(10-11)-oriented BaZn2Bi2 surface in P-3m1, 3.6 Å film / r2SCAN+SOC (remark: doubtful: it includes the strain energy of another functional's geometry) / surface energy 0.33 J/m2
CdSiPAs in I212121 / HSE06 / theoretical widest gap near the Fermi level 1.863 eV / theoretical gap between filled and empty levels 1.863 eV
Ca2AgIn, thin (100)-oriented layer, about 10 Å thick ({110} on the underlying cubic axes), with La for the outermost Ca / HSE06 / work function 2.94 eV
In5AlN3As3 in Cm, neutral indium vacancy (site 2 of 5), 36-atom cell / r2SCAN+D4 / density of states within about 0.4 eV of the Fermi level 0.208 states/eV per atom
1T-niobium(IV) sulfide, selenium on the sulfur site, 1 in 18 / sX-LDA / density of states within about 0.4 eV of the Fermi level 0.457 states/eV per atom
CaMgAsO4F in C2/c, antimony on the arsenic site, 1 in 4 / HSE06 / substitution energy 1.42 eV
Ca2PtGe2 in C2/m, Pb substituting for Ge (4-fold site), 1 in 12 / rMS-RPBEl (remark: doubtful: it includes the strain energy of another functional's geometry) / substitution energy 0.65 eV
LiTi3O6 in R3, neutral titanium vacancy (site 2 of 3), 40-atom cell / r2SCAN / net spin moment of the cell 0.000 μB / largest spin moment on one atom 0.000 μB
Sr5In3 in Fmmm, cadmium on the indium site (site 1 of 3), 1 in 12 / PBEsol / density of states within about 0.4 eV of the Fermi level 1.103 states/eV per atom
Mg2Ni3B in R-3m, neutral magnesium on the nickel site, 24-atom cell, from the pure elements / r2SCAN+rVV10 / formation energy 1.44 eV
TaSnPt2Se8 in Pm, 2D form, 2 layers / r2SCAN+D3(BJ) / mean distance to the nearest neighbour 2.540 Å / height between the outermost atoms 9.135 Å / mean spacing of the layers 5.897 Å
Cu4Rh2Ti5Al in I4mm / MACE-MPA-0 (machine-learned potential) (remark: doubtful: the cell and its end members may not have kept one structure) / energy of mixing from Cu2RhAl3 and Cu2RhTi3 in the P4/mmm structure -32.53 meV/atom